DFT results

Compound  Space group  Theory  Root-mean-square band velocity at E<sub>F</sub> [10⁵ m/s]  a-axis plasma frequency [eV]  Intraband plasma frequency for b-axis polarisation [eV]  Plasma energy along the c direction [eV]
Ni<sub>4</sub>Si  I4/m, #87  DFT (r2SCAN)  3.06  4.65  4.65  4.14
Ta<sub>2</sub>IrAl<sub>3</sub>  Pm, #6  DFT (r2SCAN)  1.63  1.41  1.62  1.45